DFT results

compound & system & theory & remark & adsorption energy (negative if bound) [eV] & adsorption energy (against half a free Cl2 molecule) [eV] \\
\hline
Cl adatom on clean Ru(10$\bar{1}$0) & coverage of 1.09 × 10¹⁴ cm⁻² & r²SCAN+rVV10 & this method missed its lab check & -4.17 & -2.86 \\